Computed values

Formula & Symmetry & System & Functional & Result \\
\hline
Cs2Rb2BeAsP & R3m & +2.25% biaxial strain in the (0001) plane, other dimensions held & PBEsol & lowest zone-center optical phonon frequency (negative if imaginary) 30.32 cm-1 \\
BeCd2S3 & P-3m1 & - & r2SCAN & lowest zone-center optical phonon frequency (negative if imaginary) -243.6 cm-1; ε∞ (isotropic average) 8.085; directionally averaged long-wavelength refractive index 2.843 \\
Y3Sc2In2N7 & I4/mmm & - & PBEsol & lowest zone-center optical phonon frequency (negative if imaginary) 20.62 cm-1 \\
famatinite Cu3SbS4 & I-42m & +2% [100] uniaxial strain, lateral dimensions fixed & r2SCAN & lowest zone-center optical phonon frequency (negative if imaginary) 73.22 cm-1 \\